1. Sn<sub>5</sub>Cu<sub>2</sub>Ca<sub>5</sub> (space group Immm): r2SCAN resistivity–mean free path product along the worst axis 24.8 ×10⁻¹⁶ Ω m²
2. WTa (space group Cm): r2SCAN resistivity–mean free path product along the worst axis 12.5 ×10⁻¹⁶ Ω m²
3. Ga<sub>4</sub>MgCa (space group P-6m2): r2SCAN resistivity–mean free path product along the worst axis 50.3 ×10⁻¹⁶ Ω m²
4. CuMgGe (space group I4/mmm): r2SCAN resistivity–mean free path product along the worst axis 20.7 ×10⁻¹⁶ Ω m²
5. In<sub>3</sub>GeO<sub>6</sub> (space group Cmc2<sub>1</sub>): r2SCAN resistivity–mean free path product along the worst axis 43.7 ×10⁻¹⁶ Ω m²
6. Zn<sub>5</sub>PdSr<sub>2</sub> (space group Cmcm): r2SCAN resistivity–mean free path product along the worst axis 23.0 ×10⁻¹⁶ Ω m²
7. Ti<sub>2</sub>CN (space group R-3m): r2SCAN resistivity–mean free path product along the worst axis 8.93 ×10⁻¹⁶ Ω m²
8. FePdAgAu (space group P4mm): r2SCAN resistivity–mean free path product along the worst axis 13.4 ×10⁻¹⁶ Ω m², spin polarization of the current 60 %
9. V5MoAl2 (space group P-4m2): r2SCAN resistivity–mean free path product along the worst axis 16.2 ×10⁻¹⁶ Ω m², spin polarization of the current -50 %
10. In<sub>2</sub>RhCaBa (space group P4/mmm): r2SCAN resistivity–mean free path product along the worst axis 27.1 ×10⁻¹⁶ Ω m²
11. Al<sub>3</sub>GaZn (space group P2<sub>1</sub>/m): r2SCAN resistivity–mean free path product along the worst axis 8.38 ×10⁻¹⁶ Ω m²
12. Ti5Sn2N3 (space group R-3m): r2SCAN resistivity–mean free path product along the worst axis 20.2 ×10⁻¹⁶ Ω m²
13. Ca6Al2N (space group I4/mmm): r2SCAN resistivity–mean free path product along the worst axis 24.8 ×10⁻¹⁶ Ω m², spin polarization of the current -36 %
14. EuSeO<sub>4</sub> (space group Cmcm): r2SCAN resistivity–mean free path product along the worst axis 245 ×10⁻¹⁶ Ω m², spin polarization of the current 14 %
15. Ga<sub>5</sub>InLa<sub>12</sub> (space group Immm): r2SCAN resistivity–mean free path product along the worst axis 69.8 ×10⁻¹⁶ Ω m²
16. Zr<sub>2</sub>GeTe (space group R3m): r2SCAN resistivity–mean free path product along the worst axis 289 ×10⁻¹⁶ Ω m²
17. Ce<sub>5</sub>SrP<sub>6</sub> (space group C2/m): r2SCAN+rVV10 resistivity–mean free path product along the worst axis 72.1 ×10⁻¹⁶ Ω m², spin polarization of the current -27 %
18. Ni<sub>3</sub>CaSr (space group P3m1): r2SCAN+rVV10 resistivity–mean free path product along the worst axis 34.5 ×10⁻¹⁶ Ω m², spin polarization of the current -9 %
19. MnW<sub>4</sub>Nb<sub>5</sub> (space group P4/mmm): r2SCAN resistivity–mean free path product along the worst axis 13.6 ×10⁻¹⁶ Ω m², spin polarization of the current -16 %
20. FeNiCu (space group Imm2): r2SCAN resistivity–mean free path product along the worst axis 11.8 ×10⁻¹⁶ Ω m², spin polarization of the current 60 %
21. Ba4Se3Cl (space group I4/mmm): r2SCAN+rVV10 resistivity–mean free path product along the worst axis 45.5 ×10⁻¹⁶ Ω m²
22. Nb<sub>2</sub>HfSi (space group Cmcm): r2SCAN resistivity–mean free path product along the worst axis 23.5 ×10⁻¹⁶ Ω m²
23. La6CuIn3 (space group Pnnm): r2SCAN resistivity–mean free path product along the worst axis 57.9 ×10⁻¹⁶ Ω m²
24. PtPd<sub>6</sub>Sr<sub>3</sub>B<sub>2</sub> (space group R-3m): r2SCAN resistivity–mean free path product along the worst axis 49.4 ×10⁻¹⁶ Ω m²